DFT results

the reaction MoO2I2* → MoO2I* + I* on Mo(110)
functional: harmonic transition-state theory on optB88-vdW//rev-vdW-DF2
remark: the same calculation in rev-vdW-DF2 missed its lab check on barriers; a bond is so stretched that an adsorbate may be little more than its pieces; it probably has a faster way to split
log10 of the backward rate constant in s⁻¹ (300 °C, per site at unit coverages): 6.7

the reaction RuO(acac)* → Ru(acac)* + O* on Ru(10-11), acac: acetylacetonate
functional: harmonic transition-state theory on rev-vdW-DF2
remark: this method missed its lab check on barriers; close to its periodic image, so may depend on the cell's size
log10 of the backward rate constant in s⁻¹ (300 °C, per site at unit coverages): 7.7

reaction Mo(Cp)* → Mo* + (Cp)* on Si-terminated tetragonal MoSi2(112)
functional: harmonic transition-state theory on r2SCAN+rVV10//rev-vdW-DF2
remark: the same calculation in rev-vdW-DF2 missed its lab check on barriers; the surface itself rearranges; a much lower path may exist
log10 of the backward rate constant in s⁻¹ (300 °C, per site at unit coverages): 8.1

elementary step SiIN(CH3)2* + * → N(CH3)2* + SiI* on Si-terminated TiSi2(111) in the C54 phase
functional: harmonic transition-state theory on rev-vdW-DF2
remark: this method missed its lab check on barriers; a lower minimum than the products' lies just after the saddle
log10 of the backward rate constant in s⁻¹ (300 °C, per site at unit coverages): 9.3

the reaction HCOOH* → CHOH* + O* on Rh(111) precovered with 9.9 CO per nm², 1.01 nm² cell
functional: harmonic transition-state theory on RPBE//rev-vdW-DF2
remark: the barrier may be too high, as the path starts above the reactants' lowest state
log10 of the backward rate constant in s⁻¹ (300 °C, per site at unit coverages): 5.0
log10 of the reaction probability per collision from the gas (300 °C, if the layer doesn't block it): -28.3